Simulation summary

1. ThFeC (P42/mmc): DFT (r2SCAN) magnetic moment per atom 0.0 μ_B/atom